Computed values

When Si0.5Ge0.5(100)-(2×1), with one H on each dimer atom, after replacing 6.5 H per nm² by F (1.23 nm² cell) is calculated with r2SCAN+rVV10 (remark: a rebuilt layer, which a real surface needn't reach; from a provisional projection; one random arrangement of the alloy), the mean ICOHP of the intact back bonds to Ge, Si before the modification (surface Si bonded to 1 F of the added atoms) is -5.37 eV and the mean ICOHP of the intact back bonds to Ge, Si after the modification (surface Si bonded to 1 F of the added atoms) is -5.51 eV.